Simulation summary

formula & system & method & d(O–Si) at the transition state for the bond being cleaved [Å] & modulus of the imaginary harmonic frequency of the transition structure on a rigid slab [cm⁻¹] & net Bader charge of the adsorbate at the transition state [e] & ZPVE correction to the forward barrier height [eV] \\
\hline
reaction Si(CH3)3(OCH(CH2N(CH3)2)(CH3))* → dmap* + Si(CH3)3* on Cu(111) & dmap: 1-dimethylamino-2-propoxide & rev-vdW-DF2 & 2.15 & 130 & -0.30 & -0.05 \\